DFT results

- ordered Mg0.5Zn0.5O (No. 156), -2% biaxial strain in the (0001) plane: LDA me* 0.29 mₑ
- Ba2TiSnO6 (P4/mmm), -1% biaxial strain in the (110) plane: r2SCAN a 5.736 Å, unit cell dimension c 4.038 Å, D_calc 6.717 g/cm³, mean distance to the closest neighbouring atom 2.162 Å, shortest Ti nearest-neighbour distance 1.959 Å, maximum distance from Ti to its first-shell neighbors 2.019 Å
- SSeTa, free-standing 2D crystal: MACE-MPA-0 (machine-learned potential) formation energy per atom -1.0 eV per atom
- rock-salt ClLi (No. 225): LDA me* 0.42 mₑ
- Al2B4N5P (No. 156): PBEsol+D3 calculated bandgap energy 0.6 eV
- CHfNTi (No. 160): PET-MAD-S 1.6 (machine-learned potential) average volume per atom 11 Å³/atom
- BiNiO6V (No. 9): PBEsol total magnetic moment per atom 0.2 Bohr magnetons per atom
- Li2O3Te (No. 9): LDA (remark: without LO-TO splitting) highest optical phonon frequency at Γ 715 cm-1
- GeO4Zr (No. 65): WC me* 0.35 mₑ
- IrO5W (No. 38), +1.6% biaxial strain in the (001) plane, other dimensions held: r2SCAN mean distance to the closest neighbouring atom 1.914 Å, shortest O nearest-neighbour distance 1.789 Å, maximum distance from O to its first-shell neighbors 2.087 Å
- O4TiW (No. 65), -2.4% biaxial strain in the (001) plane: PBE a 6.515 Å, lattice parameter b 6.751 Å, unit cell dimension c 2.936 Å, D_calc 7.603 g/cm³, mean distance to the closest neighbouring atom 1.961 Å, shortest W nearest-neighbour distance 1.943 Å
- HgP4Pb3Ta (No. 215), at 8 GPa: PBEsol density of states within about 0.2 eV of the Fermi energy 0.421 states/eV per atom
- YS (Fm-3m), on the lattice of ScS: PBEsol density of states within about 0.2 eV of the Fermi energy 0.356 states/eV per atom, mean Fermi speed 10.68 10⁵ m/s, G_VRH 75.66 GPa, Young's modulus (Voigt–Reuss–Hill average) 202.5 GPa, c11 534.7 GPa, c12 46.22 GPa; vs experimental value: unstrained YS (NaCl type, Fm-3m): shear modulus 48.88 GPa (polycrystal)
- CaMgO8W2 (No. 82): PBEsol (remark: doubtful) hole effective mass (harmonic mean over directions) 1.931 mₑ
- CCrNTi (No. 123): PBEsol a 2.902 Å, unit cell dimension c 4.218 Å, D_calc 5.883 g/cm³, mean distance to the closest neighbouring atom 2.052 Å
- Ag2Cl6CsLi (No. 119), at 1.5 GPa: PET-OMat-S (machine-learned potential) average volume per atom 26 Å³/atom